Calculated properties

According to HSE06, Sb replacing Si in KEuSiS₄ (#11) (sublattice concentration 1/4) has a net magnetic moment of the simulation cell (spin only) of 25 μ_B and a largest atomic spin magnetic moment of 6.398 μ_B.